low quartz (SiO2), H_i–Sn_Si center, ground-state structure at each charge state q; DD-r²SCAN (remark: depends on the cell's size; not checked against measurements); minimum principal component of the elastic dipole tensor, charge state -1, Fermi level at the valence band maximum (positive for expansion): 5.7 eV; median eigenvalue of Pij for q = -1 and EF = Ev (positive = lattice expansion): 8.4 eV; P1 in the -1 charge state for EF = Ev (elastic dipole principal values ordered P1 ≥ P2 ≥ P3, positive for dilatation of the crystal): 18.1 eV
SiO2 on Si0.75Ge0.25(110) strained to Si, Si dangling bond (backed by three Si, a centre of the Pb family) with added Cl near the interface, 1.0 Å into the Si0.75Ge0.25 from interface 1; HISS (remark: one site in one model; the site was built around H, so may be tight; a lower structure may be missing; not checked against measurements); binding energy of Cl relative to a free Cl atom (positive if bound), charge state 0 before and after binding: 3.78 eV; binding energy with respect to free atomic chlorine (positive if favorable) for a Fermi level at the Si0.75Ge0.25 valence band edge: 3.78 eV; energy cost of removing the bound Cl as a free atom with EF at mid-gap of Si0.75Ge0.25: 3.78 eV; Cl binding energy relative to the gas-phase atom (positive when bound, electron chemical potential at the Si0.75Ge0.25 CBM): 3.59 eV
a-InGaZnO (In:Ga:Zn = 1:3:2), O atom (neighbours Ga at 1.84 Å (which has 3 O), Ga at 1.88 Å (4 O), Zn at 2.02 Å (4 O); 3.26 Å from the defect) at an O vacancy with one H 3.9 Å away (charge 0; as H on metal; the missing O was bonded to 2 Ga and 1 Zn; the metals nearest to the vacant site are Zn at 1.4 Å, Ga at 1.9 Å, Ga at 2.3 Å, Zn at 3.1 Å and Zn at 3.7 Å); r2SCAN (remark: a learned potential made the glass; this form is never the stable one in HSE06); site-projected s spin magnetisation (PAW sphere): 0.004 electrons; p-orbital spin population in the atom's PAW sphere: 0.053 electrons
amorphous Ga-Zn oxide (Ga:Zn = 1:2), O atom (bonded to 1 Ga and 2 Zn at 1.83 to 2.00 Å), defect-free, quenched sample 6; HSE06 on r²SCAN geometries (remark: such values missed their lab check; a learned potential made the glass); ¹⁷O NMR quadrupolar coupling parameter C_Q: 5.05 MHz
AlN (space group P63mc), (10-10) cleavage through a layer of substitutional Te on N sites, B4 structure, planar density of tellurium atoms 1.62/nm², equivalent to 1 in 4 primitive cells of the plane, zero net cell charge, atomic layers 1.79 Å apart at the cleavage plane, each half ending in Al and N; r2SCAN; maximum atomic moment m_max in the large-separation limit of rigid cleavage: 0.07 μ_B
elementary step O3* ⟶ O2* + O* on a Ru(10-15) surface precovered with trimethylenemethane, C(CH2)3, at 2.2 nm⁻², 1.35 nm² cell, tmm: trimethylenemethane; harmonic transition-state theory on r²SCAN+rVV10//rev-vdW-DF2 (remark: the same calculation in rev-vdW-DF2 missed its lab check on clean surfaces' barriers; an adsorbed state may be short-lived; it may split as it lands; the layer has a lower arrangement that the search missed; the layer rearranges into a higher form than its reference, and a lower one may exist; the search may have missed a lower arrangement of the layer; the barrier may be far too high, as the top wasn't joined to the reactant; no saddle, as the path falls straight to the products; further bonds break past the saddle); log10 of the forward rate coefficient in s⁻¹ at 200 °C: 6.5; log10 of the forward rate coefficient in s⁻¹ at 300 °C: 7.6; log10 of the forward rate coefficient in s⁻¹ at 400 °C: 8.3
ZrSiO4 (space group I41/amd), La on Zr's site next to a vacancy of O, in its lowest form at each charge; HSE06 (remark: not checked against measurements); ΔEf (q = -1, EF = E_VBM) at a hydrostatic volume change ΔV/V0 = -1.5%: 252 meV; ΔEf (q = -1, EF = E_VBM) at a hydrostatic volume change ΔV/V0 = +1.5%: -256 meV; ΔE_form (-2% biaxial strain, (001) plane, q = -1, EF at VBM): 414 meV; ΔE_form (+2% biaxial strain, (001) plane, q = -1, EF at VBM): -416 meV; formation enthalpy change of the defect in charge state -1 with uniaxial loading along [100] to -1% strain, preferred orientation, Fermi energy at the valence-band edge: 72 meV; formation enthalpy change of the defect in charge state -1 with uniaxial loading along [100] to +1% strain, preferred orientation, Fermi energy at the valence-band edge: -124 meV
cubic Y2O3 (space group Ia-3), Al on Y's site next to a vacancy of O, charge 0, on the Y site with 6 O at 2.25 to 2.33 Å; r2SCAN (remark: such values missed their lab check); O 1s EB(defective) − EB(pristine) in the initial-state picture for an atom 3.6 Å from the defect centre: 0.11 eV; O 1s EB(defective) − EB(pristine) in the initial-state picture for an atom 4.6 Å from the defect centre: -0.05 eV; O 1s EB(defective) − EB(pristine) in the initial-state picture for an atom 4.7 Å from the defect centre: 0.02 eV
single-layer CuGaP2S6 with the CuInP2S6 structure, coherent switching, fixed cell; PBEsol in Quantum ESPRESSO on VASP's geometries (remark: not checked against measurements); uniform polarization reversal barrier: 198.46 meV per 10-atom cell
β-Si3N4(0001) with surface densities of 6.0 nm⁻² for NH2 and 6.0 nm⁻² for NH, band of the symmetric N-H stretch of weakly hydrogen-bonded NH2 bonded to Hf and Si (one mode per cell) at the reacting site before the step N-HfCl3* + N2H4 → N-HfCl2(NHNH2)* + HCl (earlier: HfCl4 binds at N-H and loses Cl as HCl), supercell cross-section 1.5 nm²; PBEsol (remark: not checked against measurements); surface-normal component of the infrared intensity per cell: 1.2 km/mol
a-InGaZnO (In:Ga:Zn = 2:3:1), interstitial H (charge -1); r2SCAN (remark: not checked against measurements; a learned potential made the glass; with the core hole its sign may differ; some sites aren't minima in HSE06; some sites include a lasting rearrangement of the glass; most sites probably have a lower form); 1σ scatter of initial-state O 1s core-level binding-energy shifts over 32 sites, each averaged over the O within 4 Å of the defect, with respect to the same atoms in the defect-free structure: 0.10 eV
fluorinated α-Al2O3(0001), with 15.3 F per nm², ligand transfer F* + BI3 → I* + BFI2, which hands I to a top Al atom (originally bonded to 3 O and 3 F), 1.37 nm² cell; RPBE//r²SCAN+rVV10 (remark: not checked against measurements); E_ads before reaction (negative = bound): 0.22 eV; ΔEr between separated reactants and separated products, surface in its lowest-lying structure found: 1.38 eV